formula	space group	theory	average volume per atom [Å³ per atom]
HfZrSn₂O₈	I4̄	MACE-MPA-0 (machine-learned potential)	11.8